DFT results

formula  symmetry  functional  theoretical E$_{onset}$ − E$_g$ [eV]  threshold energy for direct absorption of 10 per micrometer [eV]  coefficient of direct absorption for 589 nm light [per μm]  ideal solar cell efficiency η (thickness L = 0.5 μm, direct absorption) [%]
monoclinic UCaSr$_2$S$_6$  P2$_1$/c  r²SCAN+rVV10 shifted to the HSE06 gap  0.32  2.82  0.00  9.8